LaNbO4 [I41/a], +1.5% biaxial strain in the (001) plane, other dimensions held | DFT (PBE) (remark: doubtful) | orientationally averaged effective hole mass (harmonic average): 2.391 m_e
In4PAs3 [Fmm2] | hybrid DFT (HSE06) (remark: doubtful: it includes the strain energy of another functional's geometry) | ΔE vs. Pmm2 order: -0.719 meV/atom
Al2PAs [P3m1] | DFT (LDA) | cell volume per atom: 21 A^3/atom
ZrTa5C6 [P-3m1] | DFT (PBEsol) | density of states N(E) averaged over approximately E_F ± 0.4 eV: 0.305 states/eV per atom
Na3As-type lithium phosphide | DFT (r2SCAN) (remark: without LO-TO splitting) | highest-frequency Γ mode without LO–TO splitting: 492 cm^-1
P, sheet | DFT (PBEsol) | E_vac − E_VBM: 4.9 eV
Pb2SeTe [Pmc2_1] | DFT (PBEsol) | cell volume per atom: 32 A^3/atom
Lu4S5O [Cm] | DFT (PBE) | calculated smallest direct gap: 2.305 eV